formula  system  functional  remark  length of the newly formed Cl-Ga bond in the product [Å]  length of the newly formed S-O bond in the product [Å]
bare (010) surface of β-Ga2O3  ligand transfer O* + SO2Cl2 → O-SO2Cl* + Cl*, which hands Cl to a top Ga atom (originally bonded to 3 O), 1.37 nm² cell  r2SCAN+rVV10  the surface is metastable, as it has a lower form  2.25  1.50